crystal	symmetry	case	experiment	functional	remark	result
ordered Hf₀.₂₅Ti₀.₇₅O₂	C2/m, No. 12	+3% equibiaxial strain in (100), other strain components zero	-	DFT (PBEsol)	-	average in-plane normal stress (+ tensile, − compressive) 14.71 GPa
VErO₃	Pm3̄m, No. 221	-	VErO3 (distorted perovskite, Pnma): ordered moment 4.2 μB (for Er, 4.2 K, neutron diffraction)	HSEsol	doubtful	largest atomic spin magnetic moment 2.811 Bohr magnetons
VNiLa₂O₆	P4/mmm, No. 123	-	-	DFT (PBEsol)	doubtful	magnetic moment per atom 0.22 Bohr magnetons per atom
CdMn3Se4	P-3m1	at 1.5 GPa	-	DFT (PBE)	-	calculated E_g 0.00 eV
AlZnLi₂	Fm3̄m, No. 225	-	-	DFT (PBE)	without LO-TO splitting	ω_max(Γ) 379 cm-1
TiMo2ReS8	P3m1	+3% biaxial strain in the (0001) plane, other dimensions held	-	PBE+D3(BJ)	-	calculated E_g 0.00 eV
GeBi2Te4	-	sheet, +1% uniaxial strain in its plane, at right angles to a shortest lattice vector	-	HSE06@PBE	-	calculated min. direct gap 0.956 eV
Fe9PtSn2	Cmmm	+1.2% uniaxial strain along [100]	-	DFT (PBEsol)	-	volume per atom 13.0 Å³/atom